{"compound": "amorphous SiO2 of low density", "system": "one H2O molecule, at one cell's bottleneck, in a ring of 9 Si and 9 O atoms, centred 2.33 Å from the nearest atom of the undisturbed glass, closest contact H to O 1.86 Å", "method": "r2SCAN on r2SCAN+rVV10 geometries", "remark": "not checked against measurements; the glass is a bond-switching model", "Ea for permeation (highest transition state on the easiest route through the glass vs. the free gas) [eV]": 0.17, "percolation barrier for diffusion through the glass, measured from the deepest site [eV]": 0.45}
{"compound": "aluminum (Al)", "space_group": "Fm-3m, cubic", "system": "B step edge (close-packed, triangular microfacet) on the (111) face, unreconstructed, one layer high, from the vicinal (553) surface with terraces 10.7 Å wide, for the Al atom with 11 neighbours within 3.41 Å", "method": "GGA-PBEsol", "atomic shift from the bulk-truncated position perpendicular to the vicinal plane (positive toward the vacuum) [angstrom]": 0.11, "mean bond-length relaxation (d − d_bulk)/d_bulk [%]": 0.5}
{"compound": "amorphous In-Ga-O with In:Ga = 1:5", "system": "O atom (bonded to 1 In and 2 Ga; to 3 Ga without the defect; 4.00 Å from the defect) at interstitial H (charge -1; as a hydroxyl; nearest metals Ga at 2.5 Å, Ga at 2.5 Å, Ga at 2.7 Å, Ga at 3.0 Å and Ga at 3.1 Å)", "method": "HSE06 on r2SCAN geometries", "remark": "such values missed their lab check; a learned potential made the glass; metals trap two of the electrons, and in HSE06 such forms are almost never as stable as charge +1; includes a lasting rearrangement of the glass", "¹⁷O quadrupole coupling C_Q (eQV_zz/h) [MHz]": -4.34}
{"compound": "otherwise H-covered Si(110)", "system": "reaction SiH2CH3* → SiH* + CH4(g) (elimination from an adsorbed fragment; the group's CH3 leaves with one of its own H atoms) at two bonded surface atoms (Si-SiH2CH3 and Si-H), 1.25 nm² cell", "method": "RPBE//r2SCAN+rVV10", "remark": "not checked against measurements", "energy of reaction to the separated products [eV]": 1.48, "reaction energy with products still adsorbed [eV]": 1.56, "energy required to desorb the gaseous product [eV]": -0.08}
{"compound": "anatase TiO2/SiO2 (100) superlattice", "system": "1 and 1 cation planes in turn, stress-free, space group P21/m, the ideal anatase cell's axes, single domain at 0 K and fixed strain", "method": "r2SCAN+rVV10 with PBEsol's Born charges and ε∞", "remark": "this method missed its lab check", "out-of-plane εr between E = ±1 MV/cm": 15.3, "electric-field-induced polarisation along the stacking direction at 1 MV/cm [μC/cm2]": 1.26, "stored energy density U at 1 MV/cm along the stacking direction [J/cm³]": 0.63}
{"compound": "Al(N(CH3)2)Br2(ad) dissociation to Al(N(CH3)2)Br(ad) + Br(ad) over Al3Ta(110) (Al termination)", "method": "r2SCAN+rVV10//rev-vdW-DF2", "remark": "this method puts whole depositions too far uphill", "reaction energy with each species adsorbed separately [eV]": 0.47}
{"compound": "Ir(111)-adsorbed Si(CH3)(OC(CH3)(CHC(CH3)(O)))", "method": "rev-vdW-DF2", "remark": "this method missed its lab check", "formation energy referenced to gas-phase CH4, SiH4, H2O and H2 [eV]": 1.86}
{"compound": "amorphous InGaZnO4", "system": "In atom (with a share of the trapped electrons; neighbours O at 2.13, 2.16, 2.26, 2.34 and 2.47 Å; nearest metal In at 2.96 Å; 3.86 Å from the defect) at an O vacancy holding one H (charge -1; as H on metal; the missing O was bonded to 3 In; nearest metals In at 1.9 Å, In at 2.0 Å, In at 2.2 Å, Zn at 3.0 Å and In at 3.1 Å)", "method": "LAK ΔSCF on r2SCAN geometries", "remark": "not checked against measurements; a learned potential made the glass; it may ionize in a larger cell; metals trap two of the electrons, and in HSE06 such forms are almost never as stable as charge +1; without the cell's charged background, about 0.2 eV higher per unit of positive charge", "indium 3d core-level binding energy minus its mean value in the film without defects [eV]": -0.10}
{"compound": "dissociation of adsorbed SiBrI into SiI* and Br* on Si-terminated t-MoSi2(112) (tetragonal)", "method": "harmonic transition-state theory on r2SCAN+rVV10//rev-vdW-DF2", "remark": "the same calculation in rev-vdW-DF2 missed its lab check on barriers", "log10 of the forward rate coefficient in s⁻¹ at 200 °C": 10.0, "log10 of the forward rate coefficient in s⁻¹ at 300 °C": 10.4, "log10 of the forward rate coefficient in s⁻¹ at 400 °C": 10.7}
{"compound": "gaseous Zr(vinyl)4", "system": "name: tetravinylzirconium", "method": "ωB97M-V//ωB97X-D3(BJ)", "Zr-centred 4d character of the orbital holding the additional electron in the structurally relaxed anion [%]": 65, "C-centred 2p character of the orbital holding the additional electron in the structurally relaxed anion [%]": 32, "rms radius of the added electron's orbital at the anion equilibrium geometry [angstrom]": 2.3}
{"compound": "Ru(0001)/w-GaN(0001)/Ru(0001) junction in short circuit", "system": "8 cation planes thick, hcp Ru strained to fit the film, abrupt single-domain model", "method": "HSE06 band edges on the r2SCAN+rVV10 line-up", "remark": "this method missed its lab check; in GaN, electron barriers came out too high and hole barriers too low", "n-type SBH (polarization away from the interface) [eV]": 1.36, "Schottky barrier for electrons ΦBn (P toward the contact) [eV]": 1.91, "hole barrier Φh at the interface with negative bound polarization charge [eV]": 1.88, "hole barrier Φh at the interface with positive bound polarization charge [eV]": 1.33}
{"compound": "reaction Ru(Cp)* → Ru(cyclo[CCHCHCHCH])* + H* on Ru(0001) precovered with 3.9 O per nm²", "system": "1.02 nm² cell", "method": "rev-vdW-DF2", "remark": "this method puts whole depositions too far uphill", "reaction energy with each species adsorbed separately [eV]": 0.53}
{"compound": "ferroelectric orthorhombic hafnia", "system": "Hf-site Ir (Ir_Hf)", "method": "HSE", "remark": "spin-orbit coupling matters here, and is left out; less sure for a partly filled d or f shell; a charge may not be stable; the carriers may be the host's own; the host's gap may be too narrow", "E(3+/2+) - E_VBM [eV]": 0.11, "E_CBM - E(3+/2+) [eV]": 5.96}
{"compound": "α-gallium nitride", "system": "N-site Si (Si_N), charge 0, spin 1/2, about C1 symmetry, nucleus: Ga with 4 N at 1.93 to 1.95 Å, 4.99 Å from the atom with the most spin", "method": "HSE", "CQ(⁶⁹Ga) [MHz]": -7.00, "asymmetry of the EFG tensor": 0.53, "Voronoi spin population of the atom [electrons]": 0.007, "local s-channel spin population (PAW-sphere projection) [electrons]": 0.001, "net p-electron spin within the atom's projector augmented-wave sphere [electrons]": 0.004, "integrated d spin density inside the atomic PAW sphere [electrons]": 0.003}
{"compound": "clean AlN(10-10) surface", "system": "Al atom (in CH3AlCl; bonded to C and Cl, and to 2 N and Al of the surface) of reacted AlMe2Cl (split into CH3AlCl (on Al and N) and CH3 (on Al)), coverage 1.08 per nm²", "method": "PBEsol ΔSCF on r2SCAN+rVV10 geometries", "remark": "its lab check passed, but had no case like this; its calibration, in a metal, may not carry over; other products may be lower", "Al 2p3/2 BE (vs. E_vac of the adsorbate-free surface, one-point calibration to experiment) [eV]": 78.75}
{"compound": "beta-silicon nitride", "system": "Si-site Al neighboring an interstitial O atom (Al_Si–O_i), charge 0, spin 1/2, about C1 symmetry, nucleus: Al with 4 N at 1.80 to 1.99 Å and 1 O at 1.99 Å, part of the defect, 1.99 Å from the atom with the most spin", "method": "DD-PBE0 on HSE06 geometries", "aluminum-27 nuclear quadrupole coupling eQV_zz/h [MHz]": 17.7, "Voronoi spin population of the atom [electrons]": -0.004}